Calculated properties

With DFT-r2SCAN, we obtain for Cu2In (P63/mmc) (on the lattice of Au2In) a mean NN distance of 2.806 Å and an average first-shell bond length around the Cu site of 3.041 Å.
Calculations on trigonal ordered Ga0.5Al0.5N (P3m1, No. 156) (+2% biaxial strain in the (0001) plane, other dimensions held) with DFT-PBEsol yield a mean NN distance of 1.932 Å, a minimum first-shell distance around N of 1.912 Å and a maximum first-shell N–neighbour separation r_max of 1.979 Å.
With DFT-r2SCAN, we obtain for orthorhombic Ta3VW2N6 (Pmm2, No. 25) (+3% biaxial strain in the (001) plane, other dimensions held) a mean NN distance of 2.207 Å, a minimum first-shell distance around N of 2.200 Å and a maximum first-shell N–neighbour separation r_max of 2.273 Å.
Calculations on a sheet of BTeCl with DFT-PBE yield a mean NN distance of 1.974 Å, a thickness t measured between outermost atomic centres of 4.872 Å, an a-axis lattice constant of 3.646 Å, a length of lattice vector b of 5.368 Å and an average first-shell bond length around the B site of 1.813 Å.